DFT results

Cd2BeSSe2 (I-4m2, No. 119) / r2SCAN / elastic tensor component C13: 53.15 GPa / elastic tensor component C33: 94.40 GPa / elastic tensor component C44: 29.26 GPa / Poisson's ratio from the Hill-averaged bulk and shear moduli: 0.333 / longitudinal acoustic velocity (polycrystalline average): 4.311 km s⁻¹ / isotropic aggregate VS: 2.155 km s⁻¹
VSnTe4 (P2/m, No. 10), under +2.25% shear between [100] and [010] / LDA / electronic DOS in a window of about ±0.4 eV centered on the Fermi energy: 0.807 states/eV per atom / maximum local spin moment: 0.000 μB
ZnHgSSe (R3m, No. 160), ε_biax = -0.5% in the (0001) plane / Stillinger-Weber (force field) / E(ε) − E(0): 0.452 meV/atom / mean in-plane stress (negative in compression): -0.602 GPa
CaCuS2 (P4/mmm, No. 123) / r2SCAN / formation energy: -1.19 eV/atom